RPBE run on (221) TcTa₂B₂ surface (space group Pnnm) (remark: on (221), next to Ta and Tc) finished: DFT-RPBE N₂ dissociation barrier relative to the adsorbed molecule = 0.40 eV, RPBE energy of N₂ fragments coadsorbed on neighboring sites = -2.61 eV
r2SCAN meta-GGA run on InOs₃Sc₄ (space group P4/mmm) finished: density = 10.18 g/cm^3, decomposition energy (negative if stable) = 43 meV per atom, cohesive energy Ec = 5.83 eV atom⁻¹, density of states at the Fermi energy = 0.57 per eV per atom
a learned potential, quasi-harmonic to first order, on a structure that the potential relaxed and DFT didn't run on MnFe4Co6Si (space group Immm) finished: MLIP-predicted c-axis CTE at 300 K = 9.1 ppm/K
HSE06 with spin-orbit coupling run on AuBiO₂ (space group P2₁/m) finished: ΔEg (smallest vertical gap minus band gap, HSE06 with SOC) = 0.64 eV, HSE06 band gap reduction due to spin-orbit coupling = 0.27 eV
G₀W₀@r2SCAN run on CdRh2S4 (space group Fd-3m), start: r²SCAN finished: lowest direct QP gap from one-shot GW starting from r2SCAN = 1.67 eV, lowest direct bandgap relative to the fundamental bandgap (one-shot GW from r2SCAN) = 0.09 eV
r2SCAN meta-GGA run on NiCuAl2 (space group Fm-3m) finished: shear elastic modulus = 73 GPa, Young's modulus = 190 GPa
HSE06 hybrid DFT run on Hf₂AlScAg₂Se₈ (space group P222₁) finished: theoretical E_gap = 1.27 eV
r2SCANh run on Ba₂₄N₇HF₂₄ (space group Cm) (remark: the magnetic order is undecided) finished: max. atomic moment = 0.05 μ_B, magnetisation μ0M = 0.02 T
r2SCAN meta-GGA run on (010) Mo₄Cu₂O₁₃ surface (space group P-1) finished: E_surf = 0.25 J/m^2
the study of adsorption in HSE06 (starting from r2SCAN's structures) run on (0001) Ti₃Hf₇Sc₆AsTe₃₁ surface (space group P3m1) finished: COOH adsorption energy (HSE06) = -0.53 eV, HCOO adsorption energy (HSE06) = -0.37 eV, adsorption energy of COOH relative to that of HCOO at the HSE06 level = -0.16 eV
r2SCAN meta-GGA run on Sm5NiBi2 (space group I4/mcm) finished: density = 8.73 g/cm^3, decomposition energy (negative if stable) = 71 meV per atom, density of states at the Fermi energy = 0.69 per eV per atom
r2SCAN meta-GGA run on (100) GaCu₆Ge surface (space group Pmm2) finished: E_surf = 1.20 J/m^2